DFT results

## MnSbOF3 in P-1
r²SCAN+rVV10 results
E_f: -2.33 eV atom⁻¹